With PET-OMAD-S (machine-learned potential), we obtain for SrTiPt2Ga2 [Imm2] a min. optical phonon freq. at Γ (imag. as negative) of 64.76 cm-1.

Calculations on a two-dimensional structure of MoSe2 (molybdenum diselenide) (constrained to the MoS2 lattice) with DFT (PBEsol) yield a min. optical phonon freq. at Γ (imag. as negative) of 170.3 cm-1.

With MACE-MPA-0+D3(BJ) (machine-learned potential), we obtain for YAlN2 [P-4m2] a min. optical phonon freq. at Γ (imag. as negative) of 214.1 cm-1.

Calculations on wurtzite zinc(II) oxide [P63mc] with DFT (PBEsol) yield a min. optical phonon freq. at Γ (imag. as negative) of 88.33 cm-1.

With DFT (PBEsol), we obtain for ordered Sc0.5Al0.5N [P4/mmm] (at 6 gigapascals) a min. optical phonon freq. at Γ (imag. as negative) of 261.8 cm-1.

With DFT (PBEsol), we obtain for InGa3AlP5 [R3m] a min. optical phonon freq. at Γ (imag. as negative) of 46.60 cm-1.

Calculations on ZnIn2S4 (ZIS) [I-4] with SevenNet-l3i5 (machine-learned potential) yield a min. optical phonon freq. at Γ (imag. as negative) of 77.61 cm-1.

Calculations on GaBAl4N6 [Cm] with PET-MAD-S 1.6 (machine-learned potential) yield a min. optical phonon freq. at Γ (imag. as negative) of -216.7 cm-1.

Calculations on ordered Sn0.5Si0.5O2 [Cmmm] (+1% biaxial strain in (010), no Poisson relaxation) with SevenNet-l3i5 (machine-learned potential) yield a min. optical phonon freq. at Γ (imag. as negative) of 161.6 cm-1.

With DFT (PBE), we obtain for a two-dimensional structure of WSTe a min. optical phonon freq. at Γ (imag. as negative) of 149.2 cm-1.

Calculations on ordered HgS0.5Te0.5 [P3m1] (+1% biaxial strain in (0001), no Poisson relaxation) with DFT (PBEsol) yield a min. optical phonon freq. at Γ (imag. as negative) of 18.62 cm-1.

Calculations on Fe3SSe2 [P-3m1] with SevenNet-l3i5 (machine-learned potential) yield a min. optical phonon freq. at Γ (imag. as negative) of -61.62 cm-1.

Calculations on Y4ZnN4O [P-43m] with SevenNet-0 (machine-learned potential) yield a min. optical phonon freq. at Γ (imag. as negative) of -195.5 cm-1.

Calculations on YCu2PS2 [I4/mmm] with MACE-MPA-0 (machine-learned potential) yield a min. optical phonon freq. at Γ (imag. as negative) of 29.74 cm-1.

Calculations on Mn3Ir3Sn2 [P4mm] with PET-OMat-S (machine-learned potential) yield a min. optical phonon freq. at Γ (imag. as negative) of 67.28 cm-1.

With MACE-MPA-0 (machine-learned potential), we obtain for In3Au5S4 [C2/m] (remark: doubtful: it relaxed to a cell whose proportions differ from the given one's by over 8%) a min. optical phonon freq. at Γ (imag. as negative) of -38.98 cm-1.

With GFN1-xTB (tight binding), we obtain for Ga5PAs4 [R3m] a min. optical phonon freq. at Γ (imag. as negative) of 37.82 cm-1.

Calculations on Mg4GeSnO8 [P3m1] with rigid-ion Morse (force field) yield a min. optical phonon freq. at Γ (imag. as negative) of -98.83 cm-1.

With MACE-MPA-0 (machine-learned potential), we obtain for rhombohedral germanium monotelluride (+3% biaxial strain in (0001), no Poisson relaxation) a min. optical phonon freq. at Γ (imag. as negative) of 101.1 cm-1.

Calculations on GdPtHgCd [F-43m] with SevenNet-l3i5 (machine-learned potential) yield a min. optical phonon freq. at Γ (imag. as negative) of 48.81 cm-1.

Calculations on Li2PdI6 [I4/mmm] with MACE-MPA-0 (machine-learned potential) (remark: doubtful: it relaxed to a cell whose proportions differ from the given one's by over 8%) yield a min. optical phonon freq. at Γ (imag. as negative) of -172.0 cm-1.

With DFT (PBE), we obtain for cubic double perovskite strontium zinc tungstate (at 4 gigapascals) a min. optical phonon freq. at Γ (imag. as negative) of -147.1 cm-1.

With SevenNet-l3i5 (machine-learned potential), we obtain for Ge3Si2C [I-4m2] a min. optical phonon freq. at Γ (imag. as negative) of 82.55 cm-1.

Calculations on InGa2P2As [P3m1] (at 4 gigapascals) with DFT (r2SCAN) yield a min. optical phonon freq. at Γ (imag. as negative) of 47.92 cm-1.